Simulation summary

HSE06+D3(BJ) run on silver(II) hexafluoroantimonate [P-1, no. 2], biaxially strained by +0.8% in the (001) plane (remark: doubtful: the average over energy may be far from the value at the Fermi level itself, and can even change the other way) finished: electronic density of states near the Fermi level (within about 0.4 eV) = 0.170 states/eV per atom
AM05 run on In₄B₂P₅Sb [P3m1, no. 156], lattice parameters set to Ga₄B₂P₅Sb values (remark: doubtful) finished: electronic density of states near the Fermi level (within about 0.4 eV) = 0.136 states/eV per atom